Compound, Space group, Theory, Result, observed
carbon (C), Fmmm, r2SCAN+D3, net spin moment 0.00 μB/atom, -
Gd2GaGe2, P4/mbm, r²SCAN, maximum on-site magnetic moment 7.11 μ_B; saturation magnetic polarisation Js 0.00 T; absolute DOS spin polarization at EF 0.0 %; energy change from FM to the most stable non-FM ordering -24.9 meV per magnetic atom, -
EuIr2P2, P3_221, r²SCAN, shear elastic modulus 55 GPa; Young's modulus E 146 GPa, -
CaAl2Te4, I422, r2SCAN+rVV10, formation energy -0.90 eV atom⁻¹, -
SrIrSn, P4/nmm, GGA-PBE, V/N 26.0 A^3/atom, -
Sr2CoB2O7, P-42_1m, r²SCAN, maximum on-site magnetic moment 2.96 μ_B; saturation magnetic polarisation Js 0.00 T; energy change from FM to the most stable non-FM ordering -34 meV per magnetic atom, -
NaSiBO4, I-4, HSE, theoretical Eg^dir 7.88 eV, -
bromine monochloride (BrCl), P-1, HSE, theoretical electronic band gap 1.86 eV, -
Tl2Al4Te9, C2/m, HSE, theoretical Eg^dir 1.60 eV, -
Na3UF8, I4/mmm, r2SCAN+U, theoretical Eg^dir 1.68 eV, -
CePd4In3, P4/mmm, GGA-PBE, maximum on-site magnetic moment 0.70 μ_B; saturation magnetic polarisation Js 0.06 T; absolute DOS spin polarization at EF 54 %; energy change from FM to the most stable non-FM ordering 1 meV per magnetic atom, -
thallium tetrafluoroborate (TlBF4), F-43m, HSE, formation energy -2.72 eV atom⁻¹, -
Ni3CuN, Pm-3m, GGA-PBE, formation energy 0.01 eV atom⁻¹, -
cubic perovskite SrTaO3, Pm-3m, HSE, net spin moment 0.00 μB/atom, -
Ti3Co4Si4, Immm, GGA-PBE, shear elastic modulus 99 GPa; Young's modulus E 252 GPa, -
VFe2As, I4/mmm, GGA-PBE, V/N 11.9 A^3/atom, -
LaAuIn, P-6m2, r²SCAN, shear elastic modulus 29 GPa; Young's modulus E 77 GPa, -
Mn3BiSb, P-6m2, r²SCAN, formation energy 0.00 eV atom⁻¹, -
BeIn2Te4, I-4, r2SCAN+rVV10, formation energy -0.44 eV atom⁻¹, -
Na2MgHg3, P63/mmc, r²SCAN, formation energy -0.20 eV atom⁻¹, -
NaTl3Se4, I422, r²SCAN, net spin moment 0.00 μB/atom, -
rutile nickel(II) fluoride, -, r²SCAN, mass density 4.84 g/cm3; E_compound − E_competing phases -521 meV atom⁻¹; cohesive energy Ec 4.39 eV atom⁻¹, "density = 4.7 g/cm³ (tetragonal), cohesive energy = 4.26 eV per atom (heats of formation)"
CoNi8In7, Cm, r²SCAN, theoretical electronic band gap 0.00 eV, -
MgCoMnF6, C2/m, r2SCAN+U, theoretical Eg^dir 3.34 eV, -